## SiGe (F-43m), Mn migration by the interstitial mechanism, ordered zinc-blende, charge 0, unpaired electrons: 3
HSE06 results
energy barrier for three-dimensional migration: 0.60 eV

## HfZrO4 (Pc), Fe migration by the interstitial mechanism, ordered ferroelectric, charge 0, unpaired electrons: 2
HSE06 results
migration energy along [1 0 0]: 1.73 eV

## LiO3Ta, diffusion of interstitial sodium, rhombohedral, singly positive
RPA+ on HSE06's orbitals results
remark: this method missed its lab check
migration barrier in all three dimensions: 2.30 eV

## Bi2O4Sr (C2/m), strontium vacancy diffusion, ion charge: 2, path: the easiest
r2SCAN+rVV10 on a learned potential's paths results
migration energy ΔE_m: 0.83 eV

## WSe2, Cl migration by the vacancy mechanism, bulk 2H, on Se's site, paired with a vacancy of Se, charge +1
HSE06 results
remark: this method missed its lab check
migration energy within the (0 0 1) plane: 3.29 eV

## Al2O3 (R-3c), Cu migration by the interstitial mechanism, corundum, charge +1
HSE06 results
migration barrier within the (0 0 1) plane: 1.86 eV

## Pt (Fm-3m), Pt migration by the interstitial mechanism, path: the easiest
r2SCAN on a learned potential's paths results
migration energy ΔE_m: 0.83 eV

## AsCV2 MAX phase, vanadium vacancy diffusion, path: the easiest
r2SCAN on a learned potential's paths results
migration energy ΔE_m: 2.69 eV

## In2O3, vacancy-assisted diffusion of substitutional calcium on indium sites, bixbyite, net charge -4
RPA+ on HSE06's orbitals results
remark: The guest and the vacancy have formal charges of one sign, so they may repel, and be kept together only by the definition; this method missed its lab check
migration barrier in all three dimensions: 2.16 eV

## ZnO (P63mc), Na migration by the vacancy mechanism, wurtzite, on Zn's site, paired with a vacancy of Zn, charge -3
r2SCAN results
remark: The guest and the vacancy have formal charges of one sign, so they may repel, and be kept together only by the definition
migration barrier within the (0 0 1) plane: 1.18 eV
energy of the highest-lying transition state in which the impurity atom moves: 0.55 eV
upper limit on E_mig for 3D diffusion: 1.22 eV

## La2O3, diffusion of interstitial gold, hexagonal, singly positive
HSE06 results
remark: this method missed its lab check
migration energy within the (0 0 1) plane: 0.52 eV

## HfO2, hafnium vacancy diffusion, monoclinic, net charge -4
CCSD(T) embedded in RPA+ results
remark: not checked against measurements
migration energy for a nearest-neighbour jump of 3.31 Å: 2.28 eV

## Ba2Sb2Zn (Ibam), zinc vacancy diffusion, ion charge: 2, path: the easiest
r2SCAN+rVV10 on a learned potential's paths results
migration energy ΔE_m: 1.31 eV

## CSi (P6_3mc), diffusion of interstitial gold, 4H, singly positive
r2SCAN results
migration barrier within the (0 0 1) plane: 0.90 eV
upper limit on E_mig for 3D diffusion: 1.79 eV

## ordered Ga0.5Al0.5P (P-4m2), diffusion of interstitial aluminum, ion charge: 3, path: the easiest
r2SCAN on a learned potential's paths results
migration energy ΔE_m: 1.26 eV

## Au3GaGe4La2 (P-4m2), lanthanum vacancy diffusion, path: the easiest
r2SCAN on a learned potential's paths results
migration energy ΔE_m: 2.91 eV